Simulation summary

compound	space group	case	theory	lattice constant a [Å]	lattice constant c [Å]	density [g/cm³]	mean distance to the nearest neighbour [Å]	shortest distance from Te to its first shell of neighbours [Å]	longest distance from Te to its first shell of neighbours [Å]
rhombohedral Cd₂Se₃Te₂Zn₃	R3m	under biaxial strain of +0.5% in the (11-20) plane	DFT (r2SCAN)	4.264	52.84	5.492	2.559	2.626	2.807